{"formula": "Ir2PdTi3", "sg": "P4/mmm", "xc": "DFT-r2SCAN", "atomic volume [Å³ per atom]": 15.1}
{"formula": "AlB2-type ScB2", "sg": "P6/mmm", "xc": "DFT (LDA)", "remark": "without LO-TO splitting", "highest optical phonon frequency at Γ [cm^-1]": 782}
{"formula": "Ag4TeS7", "sg": "P1", "xc": "DFT-r2SCAN", "θ_D from the mean sound velocity [K]": 181.4}
{"formula": "Al2BaO4", "sg": "P6322", "case": "shear strain of +5.4% between the [1-100] and [0001] directions", "xc": "DFT-HSE06", "calculated band gap [eV]": 5.75, "lab value": "unstrained Al2BaO4 (P63): band gap = 5.8 eV (approximate)"}